DFT results

At the GFN1-xTB (tight binding) level, NiSi2 (Fm-3m) (+3% uniaxial strain along [110], other dimensions held) shows an E_strained − E_unstrained of 4.501 meV atom⁻¹ and a uniaxial stress (tension positive) of 2.891 GPa.